First-principles data

## SnBiSbTe4 (R3m), sheet, 1 layer
HSE results
remark: doubtful
ionization potential (IP): 5.21 eV